DFT results

rev-vdW-DF2//r2SCAN+rVV10 predicts that the reaction HF(g) → HF(surface, split or whole) on initially bare InP(110), after adsorbing 6.1 HF per nm² (1.47 nm² cell) (remark: r2SCAN+rVV10 missed its lab check on metals) has a coverage-averaged reaction energy, 0 → this coverage of -0.89 eV and a mean energy change of the reaction on going from 4.1 nm⁻² to this coverage of -0.69 eV.
r2SCAN+rVV10 predicts that the reaction OH(surface) + 1/2 Cl2(g) → Cl(surface) + 1/2 O2(g) + 1/2 H2(g) on β-Si₃N₄(0001) with 6.0 OH and 6.0 NH per nm², after replacing 2.0 OH per nm² by Cl (1.50 nm² cell) (remark: not checked against measurements; the starting surface has a lower form) has a coverage-averaged reaction energy, 0 → this coverage of 1.78 eV.
r2SCAN+rVV10 predicts that the reaction F(g) → F(surface) on bare buckled-dimer Si(100), p(2×2) cell, following fluorine adsorption to 8.5 × 10¹⁴ cm⁻² (1.18 nm² cell) (remark: this method missed its lab check on metals; a rebuilt layer, which a real surface needn't reach) has a coverage-averaged reaction energy, 0 → this coverage of -5.61 eV.
rev-vdW-DF2//r2SCAN+rVV10 predicts that the reaction 1/2 Br2(g) → Br(surface) on initially bare NiAl(110), after adsorbing 13.0 Br per nm² (0.92 nm² cell) (remark: r2SCAN+rVV10 missed its lab check; a rebuilt layer, which a real surface needn't reach) has a coverage-averaged reaction energy, 0 → this coverage of -1.48 eV and a mean energy change of the reaction on going from 8.7 nm⁻² to this coverage of -1.10 eV.
RPBE//r2SCAN+rVV10 predicts that the reaction 1/2 O2(g) → O(surface) on initially bare Cu(111), after adsorbing 27.3 O per nm² (0.66 nm² cell) (remark: r2SCAN+rVV10 missed its lab check; a rebuilt layer, which a real surface needn't reach) has a coverage-averaged reaction energy, 0 → this coverage of -0.87 eV and a mean energy change of the reaction on going from 18.2 nm⁻² to this coverage of -0.84 eV.
r2SCAN+rVV10 predicts that the reaction 1/2 O2(g) → O(surface) on initially bare Al(100), after adsorbing 3.1 O per nm² (1.27 nm² cell) (remark: this method missed its lab check; a rebuilt layer, which a real surface needn't reach) has a coverage-averaged reaction energy, 0 → this coverage of -4.66 eV and a mean energy change of the reaction on going from 0.8 nm⁻² to this coverage of -4.85 eV.
r2SCAN+rVV10 gives the reaction OH(surface) + 1/2 F2(g) → F(surface) + 1/2 O2(g) + 1/2 H2(g) on hydroxylated rutile SnO2(110), with 4.7 terminal OH and 4.7 bridging OH per nm², after replacing 0.8 OH per nm² by F (1.29 nm² cell) (remark: not checked against measurements; sensitive to the slab's thickness) a coverage-averaged reaction energy, 0 → this coverage of -0.56 eV.
RPBE//r2SCAN+rVV10 gives the reaction 1/2 F2(g) → F(surface) on W(110) surface carrying 1.2 adsorbed fluorine atoms per nm², with no termination before adsorption (0.85 nm² cell) (remark: r2SCAN+rVV10 missed its lab check) a coverage-averaged reaction energy, 0 → this coverage of -3.52 eV.
r2SCAN+rVV10 predicts that the reaction F(g) → F(surface) on Ru(0001) surface carrying 15.9 adsorbed fluorine atoms per nm², with no termination before adsorption (0.76 nm² cell) (remark: this method missed its lab check) has a coverage-averaged reaction energy, 0 → this coverage of -3.79 eV.
RPBE//r2SCAN+rVV10 predicts that the reaction O(surface) + 2 HBr(g) → 2 Br(surface) + H2O(g) on initially bare amorphous InGaZnO₄ slab with 3.4 O/nm² removed and 2 Br added in place of each (1.16 nm² cell) (remark: not checked against measurements; a rebuilt layer, which a real surface needn't reach; one patch of a glass that a learned potential made) has a coverage-averaged reaction energy, 0 → this coverage of -1.77 eV and a mean energy change of the reaction on going from 1.7 nm⁻² to this coverage of -1.18 eV.
rev-vdW-DF2//r2SCAN+rVV10 predicts that the reaction OH(surface) + 1/2 Cl2(g) → Cl(surface) + 1/2 O2(g) + 1/2 H2(g) on (010) surface of β-Ga₂O₃, hydroxylated with 5.8 terminal and 5.8 bridging OH groups per nm², following replacement of 11.6 of these groups per nm² with chlorine atoms (1.37 nm² cell) (remark: not checked against measurements; a rebuilt layer, which a real surface needn't reach) has a coverage-averaged reaction energy, 0 → this coverage of 1.53 eV.
rev-vdW-DF2//r2SCAN+rVV10 predicts that the reaction HCl(g) → HCl(surface, split or whole) on OH-bearing a-Al₂O₃ + 5.4 HCl(ads)/nm² in a rearranged geometry (1.11 nm² cell) (remark: not checked against measurements; a rebuilt layer, which a real surface needn't reach; one patch of a glass that a learned potential made) has a coverage-averaged reaction energy, 0 → this coverage of -0.92 eV and a mean energy change of the reaction on going from 3.6 nm⁻² to this coverage of -0.63 eV.
RPBE//r2SCAN+rVV10 predicts that the reaction HCl(g) → HCl(surface, split or whole) on Si0.5Ge0.5(100)-(2×1), with one H on each dimer atom, after adsorbing 1.6 HCl per nm² (1.23 nm² cell) (remark: r2SCAN+rVV10 missed its lab check on metals; a rebuilt layer, which a real surface needn't reach; one random arrangement of the alloy) has a coverage-averaged reaction energy, 0 → this coverage of -0.44 eV and a mean energy change of the reaction on going from 0.8 nm⁻² to this coverage of -0.39 eV.
HSE06//r2SCAN+rVV10 gives the reaction NH2(surface) + HF(g) → F(surface) + NH3(g) on (0001) surface of GaN, three quarters of its topmost gallium atoms capped by NH₂ and the remainder by NH₃, after exchanging 2.9 NH₂ per square nanometer for fluorine (1.05 nm² cell) (remark: not checked against measurements; the polar slab has an unscreened field) a coverage-averaged reaction energy, 0 → this coverage of -1.21 eV and a mean energy change of the reaction on going from 1.0 nm⁻² to this coverage of -1.14 eV.
r2SCAN+rVV10 predicts that the reaction 1/2 O2(g) → O(surface) on O-adsorbed RuAl(110) (θ = 1.0 O/nm², initially adsorbate-free surface) (1.00 nm² cell) (remark: this method missed its lab check; r2SCAN+rVV10's magnetism here may be an artefact) has a coverage-averaged reaction energy, 0 → this coverage of -3.27 eV.
HSE06//r2SCAN+rVV10 gives the reaction HF(g) → HF(surface, split or whole) on (111)-oriented bixbyite-phase Y₂O₃ with HF adsorbed on its previously bare surface at an areal density of 1.5 nm⁻² (1.94 nm² cell) (remark: not checked against measurements) a coverage-averaged reaction energy, 0 → this coverage of -2.71 eV and a mean energy change of the reaction on going from 0.5 nm⁻² to this coverage of -2.67 eV.